Hf4RuAlC2 (space group P-6m2) / LDA / formation energy per atom -0.66 eV per atom
TaCu5 (space group Cmmm) / PBEsol / formation energy per atom 0.15 eV per atom
Sr3InO (space group Pm-3m) / TM / formation energy per atom -1.34 eV per atom
YLuH4 (space group P4/mmm), 1 + 1 superlattice / r²SCAN / formation energy per atom -0.79 eV per atom
NbHgI4 (space group C2/m) / rev-vdW-DF2 (remark: doubtful: it includes the strain energy of another functional's geometry) / formation energy per atom -0.61 eV per atom
ZrTiMoCu (space group F-43m) / PET-MAD-S 1.6 (machine-learned potential) / formation energy per atom -0.10 eV per atom
K2GeAs2 (space group Ibam) / r²SCAN / formation energy per atom -0.52 eV per atom
In3Ga3NPSb4 (space group Pmm2) / HSE06 / formation energy per atom -0.07 eV per atom